Computed values

At the HSE06 level, a Mo atom occupying a Ge lattice site (MoGe) in tetragonal GeO2 (charge +1, spin 1/2, about D2h symmetry, nucleus: Mo with 6 O at 1.92 to 1.94 Å, part of the defect and with the most spin) (remark: not checked against measurements; the sign means little, as η is near 1) shows a ⁹⁵Mo nuclear quadrupole coupling constant of -6.76 MHz and an EFG asymmetry (Vxx − Vyy)/Vzz of 0.96.
At the r²SCAN on HSE06 geometries level, interstitial Mo (Mo_i) in wurtzite GaN (charge +3, spin 3/2, about Cs symmetry, nucleus: Mo with 6 N at 2.04 to 2.45 Å and 5 Ga at 2.44 to 2.69 Å, part of the defect and with the most spin) (remark: not checked against measurements) shows a ⁹⁵Mo nuclear quadrupole coupling constant of 0.95 MHz.
According to r²SCAN on HSE06 geometries, a Mo atom occupying a Ga lattice site (MoGa) in β-Ga2O3 (#12) (charge +1, spin 1, on the Ga site with 6 O at a mean 2.00 Å, about C1 symmetry, nucleus: Mo with 6 O at 1.94 to 2.11 Å, part of the defect and with the most spin) (remark: not checked against measurements) has a ⁹⁵Mo nuclear quadrupole coupling constant of 6.49 MHz.